DFT results

When the 121Sb Mössbauer spectrum of HfU3Sb5 [P63/mcm, no. 193] is calculated with r²SCAN+rVV10, the average Mössbauer isomer shift (IS) referenced to InSb is 0.73 mm/s.
We ran r²SCAN+rVV10 on the 121Sb Mössbauer spectrum of Mg5Rb2Sb4 [Cmcm, no. 63] and found that its average Mössbauer isomer shift (IS) referenced to InSb is 1.38 mm/s.